Calculations on Mn1 Ru7 Si4 [#8] (pair in the close arrangement) with HSE06 hybrid DFT yield a density of states within about 0.4 eV of the Fermi level of 0.421 states/eV per atom, a spin polarisation near the Fermi level of -0.09 %, a net spin moment of the cell of 6.235 μB and a largest spin moment on one atom of 3.807 μB.

With r2SCAN meta-GGA, we obtain for TaV2Ir3Rh3Co3 [P-1] a density of states within about 0.4 eV of the Fermi level of 0.656 states/eV per atom, a shear modulus (Hill average) of 176.6 GPa, a Young's modulus (Hill average) of 442.2 GPa, an energy of mixing from VIrRhCo and TaIrRhCo in the Pmmm structure of 13.43 meV/atom, a Poisson's ratio (Hill average) of 0.252 and a longitudinal speed of sound in a polycrystal of 6.109 km/s.

Calculations on a substitutional niobium impurity at the tantalum site (next to 12 Co, 1 Ta and 3 W) in Co8 Ta3 W1 [#156] (site fraction 1/9) with SG4 yield a density of states within about 0.4 eV of the Fermi level of 1.476 states/eV per atom.

With HSE06 hybrid DFT, we obtain for a neutral selenium vacancy in uranium oxide selenide [#129] (supercell of 24 atoms) (remark: doubtful) a density of states within about 0.4 eV of the Fermi level of 0.135 states/eV per atom and a spin polarisation near the Fermi level of 96.56 %.